| crystal | symmetry | system | functional | remark | result |
|---|---|---|---|---|---|
| Ca3PCl3 | Pm-3m, #221 | Vac_{Ca} (q = 0) defect, 28-atom supercell | rSCAN | doubtful: the moment doesn't fit the electron count, so bands are partly filled on this k-mesh | total spin moment ms of the cell 1.315 μB; largest single-site spin moment (m_max) 0.270 μB |
| Cs3RbBr2I2 | R-3m, #166 | Vac_{Br} (q = 0) defect, 32-atom supercell | PBEsol | - | mean outward relaxation of the nearest neighbours around the defect 0.053 Å; displacement d_max of the most displaced host atom 0.062 Å |
| (100)-oriented HfZrTi2O8 surface | I-4m2, #119 | 10.2 Å thick film | PBEsol | - | electron affinity χ 4.11 eV |
| YSc3InN5 | I4mm, #107 | - | r²SCAN | - | E_f -1.63 eV/atom |
| MoWPt3Au3 | I4mm | - | EAM (force field) | - | polycrystalline shear modulus in the Voigt-Reuss-Hill approximation 29.99 GPa; Young's modulus E in the Hill approximation 85.23 GPa; highest Γ-point phonon frequency of the simulation cell 155.4 cm^-1; formation energy referenced to the P4mm phases of Mo2Pt3Au3 and W2Pt3Au3 -2.938 meV per atom |
| ZrTiN2 | R-3m, #166 | - | PBE | - | D(E) averaged from about 0.4 eV below to about 0.4 eV above EF 0.380 states/eV per atom |
| HfZrGe2O8 | I-4m2, #119 | - | PBE | - | E_f -2.52 eV/atom |
| NbMoN2 | Imm2, #44 | S_{N} defect (next to 4 Mo and 2 Nb), 25% S substitution | r²SCAN | - | D(E) averaged from about 0.4 eV below to about 0.4 eV above EF 0.235 states/eV per atom |
| LaYH6O6 | P-6, #174 | - | PBEsol | - | relative permittivity εr (electronic contribution, averaged over directions) 3.486; direction-averaged n(0) 1.867; optical birefringence (extraordinary minus ordinary) 0.072 |
| Ge3N4 (germanium nitride) | P31c, #159 | Vac_{N} (q = 0) defect (site 2 of 4), 28-atom supercell | AM05 | - | theoretical energy separation between the highest filled and lowest empty states 0.000 eV |
| InN (indium nitride) | - | (11-20) surface plane, 9.0 Å thick film | r²SCAN | - | ionization potential 5.44 eV |
| SnS2 (tin disulfide) | Fd-3m, #227 | (001) surface plane, 5.2 Å thick film | PBE | doubtful: it includes the strain energy of another functional's geometry | surface energy per unit area 0.28 J/m^2 |
| (100)-oriented LaCuAl3 surface | I4mm, #107 | 10.6 Å thick film | PBEsol | - | nearest-neighbor distance averaged over all atoms 2.592 Å; slab thickness between the outermost nuclei 8.760 Å; shortest interatomic distance d_min 2.388 Å |
| ScInGaN3 | Imm2 | neutral N interstitial, under -2.4% of biaxial strain in the (001) plane ({001} on the underlying tetragonal axes), 30-atom cell | PBEsol | - | displacement d_max of the most displaced host atom 0.696 Å |
| Sn2SiGe3 | P3m1, #156 | P_{Ge} defect (next to 1 Si and 3 Sn), 1 in every 12 substituted | LDA | - | ΔE_sub 0.15 eV |
| CsLi3S2 | P-3m1, #164 | - | HSE06 | - | theoretical width of the largest electronic gap close to EF 3.578 eV; theoretical energy separation between the highest filled and lowest empty states 3.578 eV |
| W3Ge2Si4 | Fmm2 | (100) surface, 9.2 Å film | PBEsol | - | surface energy per unit area 2.31 J/m^2 |
| AlVC2 | P63mc, #186 | - | revTPSS | - | theoretical width of the largest electronic gap close to EF 0.616 eV; theoretical energy separation between the highest filled and lowest empty states 0.616 eV |
| (100)-oriented In3PAs2 surface | Imm2, #44 | 8.5 Å thick film | PBE | - | electron affinity χ 3.96 eV |
| NbSiC2 | P63mc, #186 | - | MACE-MPA-0 (machine-learned potential) | - | lowest optical phonon frequency at Γ (imaginary shown as negative) 70.97 cm^-1 |
| Cr2SeTe | P-3m1, #164 | Te_{Se} (q = 0) defect, 32-atom supercell | PBE | - | D(E) averaged from about 0.4 eV below to about 0.4 eV above EF 0.559 states/eV per atom; near-EF spin polarization 54.04 %; total spin moment ms of the cell 62.54 μB; largest single-site spin moment (m_max) 3.654 μB |
| Zr2IrAuSn2 | R3m, #160 | Fe_{Ir} defect, 1 in every 4 substituted | optB88-vdW | - | total spin moment ms of the cell 0.953 μB; largest single-site spin moment (m_max) 0.804 μB |
| (11-20)-oriented NaBeAs surface | P63/mmc, #194 | 3.8 Å thick film | PBEsol | - | theoretical min. direct gap 1.772 eV |
| Cd2HgSTe2 | Imm2, #44 | - | Stillinger-Weber (force field) | - | polycrystalline shear modulus in the Voigt-Reuss-Hill approximation 21.04 GPa; Young's modulus E in the Hill approximation 55.09 GPa; Poisson's ratio (Hill) 0.309; polycrystalline P-wave velocity 3.442 km/s; transverse acoustic velocity vT in polycrystalline form 1.810 km/s; elastic Debye temperature θD 192.4 K |